{"compound": "α-cristobalite SiO₂(101) terminated by 4.9 non-geminal single silanol groups per nm²", "system": "reaction O-H* + SiMe3(OEt) → O-SiMe2(OEt)* + CH4 (first ligand exchange), A = 1.63 nm² per surface cell", "method": "r2SCAN+rVV10", "transition-state interatomic distance of the H–C bond made in the reaction [Å]": 1.30, "transition-state interatomic distance of the Si–O bond made in the reaction [Å]": 2.04, "d(O–H) at the TS (bond cleaved) [Å]": 1.29, "d(Si–C) at the TS (bond cleaved) [Å]": 2.13, "lower bound on the size of the imaginary frequency along the reaction coordinate at the TS [1/cm]": 934}
{"compound": "gas-phase dissociative electron attachment e⁻ + ScCl3(OMe2) → ScCl3⁻ + Me2O", "method": "PBE0-D3(BJ)//ωB97X-D3(BJ)", "remark": "not checked against measurements", "thermochemical threshold E_th(0 K) [eV]": -0.41}
{"compound": "the aqueous half-reaction [SbCl(OH)5]⁻ + 2 H⁺ + 2 e⁻ ⇌ [SbCl(OH)3]⁻ + 2 H2O", "method": "PBE0-D3(BJ)/SMD//B3LYP-D4 with 12 explicit outer waters", "remark": "the method's mean absolute error on like measurements is 0.19 V", "standard half-cell reduction potential versus SHE [V]": 0.68}
{"compound": "hexagonal molybdenum phosphide", "space_group": "P6̄m2", "system": "free-standing (0001) nanofilm (thickness 0.48 nm), 3 atomic layers, symmetric Mo termination", "method": "RPBE on rescaled r2SCAN geometries", "remark": "this method missed its lab check on elements' work functions", "WF [eV]": 4.19}
{"compound": "gas-phase formation of TiBr₃I and SiH₂BrI from TiBr₄ and SiH₂I₂ via ligand exchange", "method": "transition-state theory with Eckart tunneling on PBE0-D3(BJ)//ωB97X-D3(BJ)", "remark": "not checked against measurements", "log₁₀ of the second-order rate constant (cm³ molecule⁻¹ s⁻¹) in the infinite-pressure limit at 100 °C": -27.6, "log₁₀ of the second-order rate constant (cm³ molecule⁻¹ s⁻¹) in the infinite-pressure limit at 200 °C": -25.0, "log₁₀ of the second-order rate constant (cm³ molecule⁻¹ s⁻¹) in the infinite-pressure limit at 300 °C": -23.2, "log₁₀ of the second-order rate constant (cm³ molecule⁻¹ s⁻¹) in the infinite-pressure limit at 400 °C": -21.9}
{"compound": "tetragonal tantalum trialuminide (110)", "space_group": "I4/mmm", "system": "D022 structure, 16.3 Å slab, relaxed in the 1×1 cell, cut between atomic planes 1.36 Å apart, with Al outermost on one side and Ta and Al on the other, on the side cut with Ta and Al outermost, for the outermost Al atom", "method": "DFT-r2SCAN", "vertical shift from the bulk lattice site (positive towards the vacuum) [Å]": 1.38, "lateral displacement relative to the bulk-terminated position [Å]": 2.52, "q_Bader [e]": 0.20, "d_min(Al-Al) [Å]": 2.645}
{"compound": "C–Sc pair (neutral atoms, isolated)", "system": "state: lowest found, energy reference: free atoms", "method": "scalar-relativistic r2SCAN", "remark": "not checked against measurements", "V(r = 1.4 Å) [eV]": -1.285, "V(r = 1.5 Å) [eV]": -2.581}
{"compound": "aqueous conversion of [Zn(OH)3(H2O)]⁻ (distorted tetrahedral, singlet) to [Zn(OH)3]⁻ (trigonal planar, singlet)", "system": "balanced with H2O(l)", "method": "ωB97M-V/SMD//B3LYP-D4 with no outer waters", "remark": "not checked against measurements", "standard-state Gibbs free energy change (25 °C) [kJ mol⁻¹]": 5.5}
{"compound": "perovskite SrTiO3", "system": "(110) film at -3% biaxial strain, space group Imm2, pseudocubic axes a ≤ b", "method": "DFT-PBEsol", "remark": "not checked against measurements; functionals disagree on whether it's polar; the cell is polar, so this may be a frozen ferroelectric's response; omits the quantum motion that keeps real SrTiO3 non-polar", "ionic polarization calculated from formal charges [μC/cm2]": 8.1}
{"compound": "gaseous HfCpH⁻", "system": "doublet, anion of: (cyclopentadienyl)hydridohafnium", "method": "ωB97M-V//ωB97X-D3(BJ)", "electronic energy of the quartet relative to the doublet [eV]": 0.42}
{"compound": "aqueous conversion of [Mn(NH3)5(H2O)]²⁺ (octahedral, sextet) to [Mn(NH3)5]²⁺ (trigonal bipyramidal, sextet)", "system": "balanced with H2O(l)", "method": "ωB97M-V/SMD//B3LYP-D4 with no outer waters", "remark": "not checked against measurements", "standard-state Gibbs free energy change (25 °C) [kJ mol⁻¹]": 9.4}
{"compound": "o-hafnia", "space_group": "Pca2₁", "system": "point defect Al_Hf, charge 0, spin 1/2, about C1 symmetry, nucleus: O with 1 Al at 1.97 Å and 2 Hf at 2.36 to 2.44 Å, with the most spin", "method": "r2SCAN on HSE06 geometries", "remark": "a lower, rearranged state exists; the electron may be partly the host's own; in a test radical the isotropic part was over 25% off the all-electron value", "¹⁷O hyperfine coupling (A_xx + A_yy + A_zz)/3 [MHz]": -94.0, "b(¹⁷O) in A∥ = a + 2b [MHz]": -113}
{"compound": "the reaction CC(O)CHC(C)O* → CC(O)CHCO* + C* on Mo(111)", "method": "harmonic transition-state theory on r2SCAN+rVV10//rev-vdW-DF2", "remark": "the same calculation in rev-vdW-DF2 missed its lab check on barriers", "decadic logarithm of the forward rate coefficient in s⁻¹ at 200 °C": 3.8, "decadic logarithm of the forward rate coefficient in s⁻¹ at 300 °C": 5.5, "decadic logarithm of the forward rate coefficient in s⁻¹ at 400 °C": 6.7, "base-10 logarithm of the per-site reverse rate constant in s⁻¹ at 300 °C and unit coverages": 3.3}
{"compound": "reaction Mo(N(CH3)2)4* → Mo(CH3NCH2)(N(CH3)2)3* + H* on Si-terminated tetragonal MoSi2(112) precovered with 15.7 Si per nm²", "system": "in-plane cell area 1.65 nm²", "method": "rev-vdW-DF2", "remark": "this method missed its lab check on clean surfaces' barriers; the barrier may be too high, as the path starts above the reactants' lowest state; the layer rearranges into a lower form than its reference; the search may have missed a lower arrangement of the layer; the layer is metastable", "energy of the activated complex relative to the reactant in the gas phase [eV]": -1.58}
{"compound": "gas-phase dissociative electron attachment e⁻ + GaMe2(NHtBu) → GaMe(NHtBu) + CH3⁻", "method": "B2GP-PLYP-D3(BJ)//ωB97X-D3(BJ)", "remark": "not checked against measurements", "thermochemical threshold E_th(0 K) [eV]": 3.24}
{"compound": "elementary step CH₃CH(CH₃)NCHCHNC(CH)CH₃* → CH₃C(CH)NCHCHNC(CH₃)CH₃* + H* at the Al/Ni-terminated (110) surface of NiAl", "method": "RPBE//rev-vdW-DF2", "remark": "not checked against measurements", "reaction energy at infinite separation of the adsorbed species [eV]": 0.14}
{"compound": "indium gallium oxide (amorphous, 3 In per 1 Ga)", "system": "O atom (bonded to 2 In and 1 Ga; 3.94 Å from the defect) at an O vacancy (charge 0; the missing O was bonded to 3 In; nearest metals In at 1.8 Å, In at 2.2 Å, In at 2.3 Å, In at 2.8 Å and Ga at 3.8 Å)", "method": "LAK on r2SCAN geometries", "remark": "such values missed their lab check; a learned potential made the glass", "¹⁷O QCC (C_Q) [MHz]": 4.48}
{"compound": "gallium zinc oxide (amorphous, 1 Ga per 2 Zn)", "system": "Zn atom (bonded to 4 O; 3.44 Å from the defect) at interstitial H (charge -1; as H on metal; nearest metals Ga at 1.5 Å, Zn at 2.2 Å, Zn at 2.3 Å, Zn at 2.9 Å and Zn at 3.4 Å)", "method": "DFT-r2SCAN", "remark": "not checked against measurements; a learned potential made the glass; usually not the lowest form at this charge; without the cell's charged background, about 0.2 eV higher per unit of positive charge; with the core hole its sign may differ", "Zn 1s BE shift (initial state only) vs. mean Zn BE of the defect-free film [eV]": 0.18, "initial-state Zn 1s core-level binding energy shift relative to the same atom in the defect-free structure [eV]": -0.14}
{"compound": "gas-phase reaction WOI4 → WOI3 + I", "method": "ωB97M-V//PBE0-D3(BJ)", "remark": "unsure, as CCSD(T) disagrees", "enthalpy of bond dissociation at 298 K [kJ mol⁻¹]": 86.4, "Gibbs free energy of reaction at 298 K and 1 bar [kJ mol⁻¹]": 40, "Gibbs free energy of reaction at 500 K and 1 bar [kJ mol⁻¹]": 8, "Gibbs free energy of reaction at 700 K and 1 bar [kJ mol⁻¹]": -24}
{"compound": "Mo(cyclo[CCHCHCHCH])* dissociation on Si-terminated Mo₃Si(110) (forming Mo* + cyclo[CCHCHCHCH]*)", "method": "harmonic transition-state theory on RPBE//rev-vdW-DF2", "remark": "a much lower path may exist", "decadic logarithm of the forward rate coefficient in s⁻¹ at 200 °C": -11.5, "decadic logarithm of the forward rate coefficient in s⁻¹ at 300 °C": -7.1, "decadic logarithm of the forward rate coefficient in s⁻¹ at 400 °C": -3.9, "base-10 logarithm of the per-site reverse rate constant in s⁻¹ at 300 °C and unit coverages": 6.6}
{"compound": "cubic yttria", "system": "point defect Si_Y, q = +1, point group C2", "method": "DFT-r2SCAN", "mean Si–O distance (defect Si to 4 O neighbours) [Å]": 1.688, "net spin magnetic moment [μB]": 0}
{"compound": "Ga-doped ZnO (P63mc, 2.08% of Zn sites substituted, 8.8×10²⁰ cm⁻³)", "system": "periodic charge-neutral doping, pristine r2SCAN lattice constants, SOC not included", "method": "HSE06 on r2SCAN geometries", "remark": "not checked against measurements", "rms electron–impurity matrix element times supercell volume at momentum transfer 0.60 Å⁻¹, 1.05 eV from the band edge [eV Å³]": 52}
{"compound": "gas-phase reaction Cu(dmap)2 → Cu(CH3N(CH2)CH2CH(CH3)O) + Hdmap", "system": "Hdmap: 1-dimethylamino-2-propanol, dmap: 1-dimethylamino-2-propoxide", "method": "ωB97M(2)//PBE0-D3(BJ)", "remark": "the same calculation in ωB97M-V missed its lab check on main-group barriers; the saddle lies below the separated products", "activation enthalpy ΔH‡ at 298 K, one step [kJ mol⁻¹]": 191.4}
{"compound": "adsorbate-free Ir(111)", "system": "N atom (bonded to H and 2 C, and to Ir of the surface) of intact adsorbed HNMe2, adsorbed at an areal density of 0.98/nm²", "method": "r2SCAN on r2SCAN+rVV10 geometries", "initial-state Bader charge of N (no core hole) [e]": -1.10, "Bader charge of N with the core hole (hole charge included) [e]": -1.18, "adsorbate's uptake of Bader electrons in response to core ionisation (overstates the charge transfer)": 0.46}
{"compound": "amorphous InGaZnO₄ cooled from the melt at 3 K/ps", "system": "In atom (bonded to 5 O; 2.27 Å from the defect) at an O vacancy (charge +2; the missing O was bonded to 1 In, 1 Ga and 1 Zn; nearest metals Ga at 2.2 Å, In at 2.3 Å, Zn at 2.3 Å, Zn at 2.7 Å and Zn at 3.2 Å)", "method": "HSE06 on r2SCAN geometries", "remark": "such values missed their lab check, which had only other elements; a learned potential made the glass", "C_Q (e²qQ/h) of ¹¹⁵In [MHz]": 250}
{"compound": "monoclinic (P21/c) Hf0.5Zr0.5O2 with N on 9.38% of the anion sites and compensating vacancies on 4.69% of the O sites", "system": "stress-free, one quasi-random Hf16Zr16O55N6 cell", "method": "HSE06 on r2SCAN+rVV10 geometries", "remark": "not checked against measurements", "computed bandgap (counting any defect levels) [eV]": 4.65}
{"compound": "3C-SiC", "space_group": "F-43m", "system": "interstitial H, charge -1, no free-carrier scattering, 1e20 defects/cm³", "method": "r2SCAN + T-matrix and Boltzmann transport", "remark": "this method missed its lab check on dopants that give free carriers; the defect's scattering is probably a little low; may not be converged in the phonon mesh", "κ_lat(200 K) [W/m-K]": 541, "κ_lat(400 K) [W/m-K]": 241, "κ_lat(600 K) [W/m-K]": 159}
{"compound": "surface reaction CH₃NC(CH₃)NC* + O* ⟶ CH₂NC(CH₃)NC* + OH* on the Rh(111) slab", "method": "optB88-vdW//rev-vdW-DF2", "remark": "not checked against measurements", "reaction energy at infinite separation of the adsorbed species [eV]": 0.17}
{"compound": "wurtzite GaN with Sc on 50% of the cation sites, with the dopants filling adjacent basal planes in turn", "system": "stress-free, Ga24Sc24N48 cell", "method": "r2SCAN+rVV10", "effective CN of Sc": 4.0, "mean bond length around Sc [Å]": 2.058, "effective CN of Ga": 4.0, "mean bond length around Ga [Å]": 1.990, "effective CN of N": 4.0, "mean bond length around N [Å]": 2.023}
{"compound": "reaction CuI* → Cu* + I* on Al-terminated θ-CuAl2(001) precovered with 10.9 Al per nm²", "system": "in-plane cell area 1.46 nm²", "method": "optB88-vdW//rev-vdW-DF2", "remark": "the same calculation in rev-vdW-DF2 missed its lab check on clean surfaces' barriers; the saddle has no imaginary mode on a rigid slab", "E_a,rev (from separately adsorbed products) [eV]": 0.47, "energy of the activated complex relative to the reactant in the gas phase [eV]": -3.37, "E_TS(covered) − E_TS(clean), both relative to the gas phase [eV]": -0.47}
{"compound": "fluorine substituting for oxygen in amorphous indium gallium zinc oxide (In:Ga:Zn = 1:1:2)", "system": "charge: +1, species: fluoride, F neighbors: Zn 2.08 Å, In 2.20 Å, In 2.37 Å", "method": "DFT-r2SCAN", "remark": "a learned potential made the glass", "highest local vibrational mode frequency of the defect (harmonic, frozen host) [1/cm]": 357, "Bader charge on that F atom [e]": -0.80}
{"compound": "one Sc atom on free-standing monolayer h-BN with a single N vacancy", "system": "at the transition state for passing through", "method": "r2SCAN+rVV10", "height relative to the layer mid-plane (negative below) [Å]": 0.17, "net atomic charge of Sc from Bader analysis [e]": 1.61, "Hirshfeld spin moment of Sc [μB]": 0.56, "total spin magnetic moment [μB]": 2, "r_min(Sc–N) [Å]": 1.96, "r_min(Sc–B) [Å]": 2.27}